[DFT (PBE)] tetragonal SrZrO2Te in No. 123: volume = 21.8 Å³/atom